DFT results

Formula	Space group	System	Functional	Remark	Result	measured
HfVTi2O8	P2, No. 3	-	PBEsol	doubtful	DOS near EF (about ±0.4 eV) 0.267 states/eV per atom; spin polarization around the Fermi energy 90.03 %	-
rock-salt lead telluride	Fm-3m, No. 225	+2.4% uniaxial strain parallel to [001]	PBE0@PBE	-	theoretical direct gap Eg,dir 1.607 eV	unstrained PbTe (rocksalt, Fm-3m): smallest direct gap = 0.32 eV (300 K, direct)